crystal & system & functional & remark & result \\
\hline
O-precovered Ru(0001) (0.25 ML, hcp sites, 2×2) & C atom (in C7H9Ru; bonded to 3 H and C) of the adsorbed product of the step Ru(EtCp)2 → Ru(EtCp)* + EtCp*, adsorbed at an areal density of 0.99/nm² & r²SCAN+rVV10 & the product may have lower forms & length of the C–H bond 1.09 angstrom; C-C bond distance 1.53 angstrom; height h above the top non-H atom of the adsorbate-free slab 2.6 angstrom \\
the Si vacancy on Lu-terminated CrB-type LuSi(010) & ideal cut, lowest-energy termination & PBEsol & the same calculation in r2SCAN missed its lab check on pure metals' adatoms; uses lower magnetic states in which it wasn't relaxed; this ideal face wouldn't be stable in equilibrium & Em∥, migration barrier in the [001] direction 2.96 eV; Q∥ (E_f + Em) for diffusion parallel to [001], stoichiometric crystal at 300 °C 4.76 eV; migration energy barrier transverse to [001] 3.23 eV; E_f + Em, diffusion ⊥ [001], stoichiometric, 300 °C 5.03 eV \\